Simulation summary

crystal & system & theory & remark & result \\
\hline
pristine W(110) & reaction Hf(OiPr)4 → C12H27HfO4* + H* (by C-H scission; Hf(OiPr)4 = tetraisopropoxohafnium) at a full inhibitor layer of aniline (bound by aniline → C6H6N* + ½ H2; 2.7 per nm²), at a gas pressure of 10 Pa, in a 1.48 nm² simulation cell & transition-state theory on r2SCAN+rVV10 & not checked against measurements; assumes that the H is carried off; with estimated vibrations & log10 of the net rate per site in s⁻¹, ignoring competing reactions (150 °C) -4.5; log10 of the net rate per site in s⁻¹, ignoring competing reactions (250 °C) -4.8; log10 of the net rate per site in s⁻¹, ignoring competing reactions (350 °C) -5.1 \\
a-HfO2 with an OH site density of 6.7 sites/nm² & reaction SiH3Cl → SiH3* + Cl*, supercell area of 1.19 nm² & HSE06-D3(BJ)//r2SCAN+rVV10 & r2SCAN+rVV10 missed its lab check on barriers; a lower path may exist; an adduct forms first, over the path's highest saddle; one patch of a glass that a learned potential made & activation barrier (from the adsorbed state) 0.11 eV; transition-state energy (relative to the separated reactants, after an earlier step) -0.71 eV; transition-state energy of an earlier step on adsorption (relative to the separated reactants) -0.46 eV \\
amorphous SiO2 with 4.1 OH per nm² & reaction C5H10F3OSi* + H* → C5H11F3OSi at a full inhibitor layer of (dimethylamino)dimethyl(3,3,3-trifluoropropyl)silane (bound by SiMe2(C2H4CF3)(NMe2) + H* → SiC5H10F3* + C2H7N; 2.1 per nm²), 1.45 nm² cell & transition-state theory on rev-vdW-DF2//r2SCAN+rVV10 & r2SCAN+rVV10 missed its lab check on layers' densities and losses; no saddle was found; one patch of a glass that a learned potential made; the reference surface relaxed to a lower form; the slab has a lower form & log10 of the net rate per site in s⁻¹, ignoring competing reactions (150 °C) -11.1; log10 of the net rate per site in s⁻¹, ignoring competing reactions (250 °C) -5.3; log10 of the net rate per site in s⁻¹, ignoring competing reactions (350 °C) -1.4; log10 of the net rate per site in s⁻¹, ignoring competing reactions (450 °C) 1.3 \\
TiN(111), with a full layer of NH in the places of the next N versus amorphous SiO2 with 4.1 OH per nm² & initial uptake of Mo(CO)6 with no inhibitor, precursor supplied at 10 Pa & transition-state theory on rev-vdW-DF2//r2SCAN+rVV10 (no better than guessing on published processes) & this method missed its lab check on sticking probabilities; first steps on ideal surfaces, not a film's selectivity; one patch of a glass that a learned potential made; the slab has a lower form; this approach missed its lab check on selectivity; uptake on NH-covered TiN may be too low & log10 of the uptake rate on NH-covered TiN over that on SiO2 (150 °C) -3.2; log10 of the uptake rate on NH-covered TiN over that on SiO2 (250 °C) -2.3; log10 of the uptake rate on NH-covered TiN over that on SiO2 (350 °C) -1.7 \\
pristine Pt(111) & reaction C6H15O3Si* + H2 → Si(nPr)(OMe)3 + H* at a full inhibitor layer of trimethoxy(propyl)silane (bound by Si(nPr)(OMe)3 → SiC6H15O3* + ½ H2; 1.8 per nm²), at a gas pressure of 10 Pa, in a 1.67 nm² simulation cell & transition-state theory on optB88-vdW//r2SCAN+rVV10 & r2SCAN+rVV10 missed its lab check on layers' densities and losses & Arrhenius activation energy of desorption of the gaseous product (250 °C) 1.35 eV; log10 of the rate constant of desorption of the gaseous product in s⁻¹ (250 °C) 5.6 \\
wurtzite CoO(0001) with 5.7 bridging OH per nm² (a model of native cobalt oxide) & reaction O-H* + Ru(EtCp)2 → O-Ru(EtCp)* + EtCpH (Ru(EtCp)2 = bis(ethylcyclopentadienyl)ruthenium) at a full inhibitor layer of butylphosphonic acid (bound by BuPO3H2 → PC4H10O3* + H*; 2.8 per nm²), at a gas pressure of 10 Pa, in a 1.40 nm² simulation cell & transition-state theory on r2SCAN+rVV10 & not checked against measurements; an unconfirmed saddle; with estimated vibrations & log10 of the prefactor of the reaction from the adsorbed state in s⁻¹ (250 °C) 13.3; log10 of the rate constant of the reaction from the adsorbed state in s⁻¹ (250 °C) -26.8 \\
(0001) face of beta-Si3N4 carrying 6.0 silicon-hydrogen bonds and 6.0 NH groups per square nanometre & reaction MoF6 → MoF5* + F* (opening one of the surface's Si-N bonds), supercell area of 1.50 nm² & r2SCAN+rVV10 & - & Bader charge of the reacting Si atom at the transition state 3.13 e; Bader charge of the reacting N atom at the transition state -1.99 e; Bader charge of the reacting Mo atom at the transition state 3.03 e; Bader charge of the reacting F atom at the transition state -0.81 e \\
bare TiN(100) slab & reaction LaCp3 → C15H14La* + H* (by C-H scission, on the surface's metal atoms; LaCp3 = tris(cyclopentadienyl)lanthanum), supercell area of 1.16 nm² & rev-vdW-DF2//r2SCAN+rVV10 & r2SCAN+rVV10 missed its lab check on barriers & activation barrier (from the adsorbed state) 1.22 eV; transition-state energy (relative to the separated reactants) 0.20 eV \\
bare CoSi2(111), ending in a Si-Co-Si trilayer & tetrakis(dimethylamido)hafnium adsorbed on a full inhibitor layer of butanethiol (bound by BuSH → C4H9S* + H*; 3.6 per nm²), 1.10 nm² cell & transition-state theory on optB88-vdW//r2SCAN+rVV10 & not checked against measurements; with estimated vibrations & Arrhenius activation energy of molecular desorption (250 °C) 1.01 eV; log10 of the rate constant of molecular desorption in s⁻¹ (150 °C) 7.0; log10 of the rate constant of molecular desorption in s⁻¹ (250 °C) 9.4; log10 of the rate constant of molecular desorption in s⁻¹ (350 °C) 10.9 \\
pristine Cu(111) & tricarbonyl(trimethylenemethane)ruthenium adsorbed on a full inhibitor layer of 1,2,4-triazole (bound by triazole → C2H2N3* + ½ H2; 5.4 per nm²), supercell area of 1.48 nm² & rev-vdW-DF2//r2SCAN+rVV10 & not checked against measurements & molecular adsorption energy (negative if bound) -0.41 eV \\
adsorbate-free amorphous Al2O3 & reaction Ru(tmm)(CO)3 → Ru(tmm)(CO)2* + CO (Ru(tmm)(CO)3 = tricarbonyl(trimethylenemethane)ruthenium) at a full inhibitor layer of (dimethylamino)trimethylsilane (bound by SiMe3(NMe2) → SiC4H12N* + CH3*; 0.9 per nm²), at a gas pressure of 10 Pa, in a 1.11 nm² simulation cell & transition-state theory on rev-vdW-DF2//r2SCAN+rVV10 & not checked against measurements; an unconfirmed saddle; one patch of a glass that a learned potential made; the separated products may be too high; with estimated vibrations & log10 of the net rate per site in s⁻¹, ignoring competing reactions (150 °C) -11.3; log10 of the net rate per site in s⁻¹, ignoring competing reactions (250 °C) -9.3; log10 of the net rate per site in s⁻¹, ignoring competing reactions (350 °C) -7.9 \\
pristine Ru(0001) & reaction [C4H9S]* + SiH2(NEt2)2 → NEt2* + [C4H9S]SiH2(NEt2) (SiH2(NEt2)2 = bis(diethylamino)silane) at a full inhibitor layer of butanethiol (bound by BuSH → C4H9S* + ½ H2; 5.7 per nm²), supercell area of 1.57 nm² & rev-vdW-DF2//r2SCAN+rVV10 & not checked against measurements; from a constrained structure, not a true saddle & transition-state energy (relative to the separated reactants) 6.92 eV; activation barrier (from the adsorbed state) 7.45 eV \\
Mo(110), with half a layer of O in threefold hollows (2×1) & full inhibitor layer of aniline (bound by aniline → C6H6N* + ½ H2), 1.82 nm² cell, 3.9 molecules per nm² & r2SCAN+rVV10 & - & diameter of the widest opening once the most weakly held molecule is removed 2.1 Å; fraction of the surface covered by the molecules' van der Waals spheres 0.95; diameter of the widest opening 1.2 Å; mean height of the molecules' top atoms above the surface 5.0 Å \\
Ge(100)-(2×1):H with one H per dimer atom & reaction Ge-H* + PH2(tBu) → Ge-PH(tBu)* + H2 (PH2(tBu) = (tert-butyl)phosphine), supercell area of 1.28 nm² & optB88-vdW//r2SCAN+rVV10 & r2SCAN+rVV10 missed its lab check on barriers & activation barrier (from the adsorbed state) 1.81 eV; transition-state energy (relative to the separated reactants) 1.37 eV \\
θ-TaN(0001) with a complete NH layer occupying the sites of the next N layer & reaction N-H* + SiMe3(NMe2) → N-SiMe3* + HNMe2 (SiMe3(NMe2) = (dimethylamino)trimethylsilane), at a gas pressure of 10 Pa, in a 0.89 nm² simulation cell & transition-state theory on rev-vdW-DF2//r2SCAN+rVV10 & this method missed its lab check on sticking probabilities; a structure isn't fully relaxed; its electronic state is in doubt & log10 of the net rate per site in s⁻¹, ignoring competing reactions (150 °C) -32.6; log10 of the net rate per site in s⁻¹, ignoring competing reactions (250 °C) -27.1; log10 of the net rate per site in s⁻¹, ignoring competing reactions (350 °C) -23.3; log10 of the net rate per site in s⁻¹, ignoring competing reactions (450 °C) -20.6 \\
pristine Ta(110) & reaction Ru(EtCp)2 → C14H17Ru* + H* (by C-H scission; Ru(EtCp)2 = bis(ethylcyclopentadienyl)ruthenium), supercell area of 1.23 nm² & RPBE//r2SCAN+rVV10 & not checked against measurements & reaction energy (from the separated reactants to the adsorbed products) -1.58 eV \\